formula	system	theory	remark	NQCC C_Q for ¹⁷O [MHz]
amorphous InGaZnO4 of low density (5.53 g/cm³)	O atom (bonded to 3 In; 2.89 Å from the defect) at an O vacancy (charge +2; the missing O was bonded to 3 In and 1 Ga; nearest metals Ga at 2.1 Å, In at 2.3 Å, In at 2.6 Å, In at 2.6 Å and Ga at 3.3 Å)	HSE06 on r²SCAN geometries	such values missed their lab check; a learned potential made the glass; includes a lasting rearrangement of the glass	2.83